First-principles data

SrY₂O₄ in Cmcm, non-spin-polarized by r2SCAN → formation energy -3.59 eV/atom
Mn₂NbAl in Fm-3m by r2SCAN → shear modulus 63 GPa, Young's modulus 157 GPa
K2SrSi4 in Ima2 by r2SCAN → formation energy -0.18 eV/atom
CoSnWO₆ in P4₂nm by r²SCAN+U+rVV10 → largest atomic moment 2.60 μB, magnetisation 0.00 T, lead of parallel spins over the best other order -2 meV per magnetic atom
Nb₃Cr₂In in P4₂/mmc by r2SCAN (remark: the magnetic order is undecided) → largest atomic moment 3.17 μB, magnetisation 0.03 T, size of the spin polarisation at Fermi level 3 %, lead of parallel spins over the best other order -258 meV per magnetic atom
Si₂B₁₁P in Cm by evGW0 → theoretical band gap 2.96 eV
BaMgO₂ (11-21) in P3₁21 by r2SCAN → surface energy 1.09 J/m2
ZnMoO3 in R-3c, double counting: following, bands: r2scan, kelvin: 600 by r²SCAN+DMFT at 600 K → share of one kind of magnetic ion in the states at the poorer edge of the gap by DMFT 0.00 %
ScSnSbS₅ in P2₁/m by HSE06+D3 → volume 22.0 Å³/atom
HfTi₂O₅ in P2₁/c by HSE06 → theoretical band gap 1.27 eV
Sr₂Pb₂MnFeTaWO₁₂ in Cc by r2SCAN → largest altermagnetic splitting 0.30 eV, mean altermagnetic splitting 0.077 eV, lead of the best altermagnetic order over the best other 19.3 meV per magnetic atom
Sm₂MoMn₃Ge₄ in Pm by r2SCAN → bulk modulus 84 GPa
RuV₂O₆ in P2₁/c by r²SCAN+U → magnetic moment 0.00 μB/atom
Mn₂AlO₂F₃ in Cm by r²SCAN+U → theoretical least direct gap 1.15 eV
CaSn₂Se₄F₂ in R-3m by r2SCAN → volume 23.3 Å³/atom
ScRhP in P4/nmm by the RPA on formation and cohesion (on r²SCAN's orbitals) → cohesive energy by the RPA 5.46 eV per atom, formation energy by the RPA -1.15 eV per atom